Calculated properties

Calculations on Ti3S (R-3c) with HSE06 yield an average volume per atom of 16.7 Å3/atom.